According to HSE06 hybrid DFT, RuSrO$_{4}$ (space group No. 141) has a theoretical direct band gap of 2.64 eV.
At the r2SCAN meta-GGA level, AlPt$_{4}$Mn$_{3}$ (space group No. 139) shows a ΔE$_{f}$ of -0.8 eV per atom.
According to HSE06, as a correction to r2SCAN, the PaLaO$_{4}$(01-12) surface (space group No. 166) has an ionization energy I from DFT-HSE06 of 7.10 eV and a HSE06 electron affinity of 2.14 eV.
At the r2SCAN meta-GGA level, the Ga$_{3}$IrNi$_{2}$(10-12) surface (space group No. 164) (spin-restricted) shows a specific surface energy of 1.1 J m-2.
According to r2SCAN meta-GGA, the Cu$_{6}$Ge(10-17) surface (space group No. 166) has an electron work function of 4.8 eV.
According to r2SCAN meta-GGA, Pd$_{2}$Pb$_{2}$O$_{7}$ (space group No. 227) has a ΔE$_{f}$ of -0.8 eV per atom.
According to r2SCAN meta-GGA, the wolframite-type scandium tantalate(0 1 0) surface (space group No. 13) (on: cation) has a H$_{2}$O adsorption energy (ΔE$_{ads}$) at a cationic metal or metalloid center of -1.11 eV, a NH$_{3}$ adsorption energy (ΔE$_{ads}$) at a cationic metal or metalloid center of -1.12 eV and an adsorption energy difference (H$_{2}$O minus NH$_{3}$) at a metal or metalloid cation site of 0.01 eV.
At the r2SCAN meta-GGA level, lithium antimonate (space group No. 52) shows a theoretical direct band gap of 3.18 eV.